{"compound": "cubic In7GeIrO8", "space_group": "No. 216", "system": "Ir vacancy", "method": "DD-RSH-CAM", "(2+/1+) charge transition level above the VBM [eV]": 0.22, "(2+/1+) charge transition level below the CBM [eV]": 1.38, "(1+/0) charge transition level above the VBM [eV]": 1.60, "(1+/0) charge transition level below the CBM [eV]": 0.00}
{"compound": "cubic RhSbSe", "space_group": "No. 198", "system": "I dopant on a Se site", "method": "DFT-HSE06", "remark": "further charges may be stable", "(1+/0) charge transition level above the VBM [eV]": 1.14, "(1+/0) charge transition level below the CBM [eV]": 0.05}